Within PBEsol ΔSCF on r2SCAN+rVV10 geometries, a surface Cu atom (bonded to 9 Cu, and to O of the adsorbate; 0.1 Å above the adsorbate-free surface's top heavy atom) beside intact adsorbed H2O2 on uncovered (111) face of copper (adsorbed at an areal density of 1.14/nm²) (remark: at best metastable, as a reacted form is lower) is found to have a binding energy of the Cu 2p3/2 photoemission line (zero at the Fermi level, calibrated using one measured line) of 932.46 eV and a Cu 2p3/2 core-level shift with respect to the substrate line of -0.35 eV.